1. AuB3Sb3 (Pm): DFT (PBE) average DOS within approximately ±0.2 eV of the Fermi level 0.374 states/eV per atom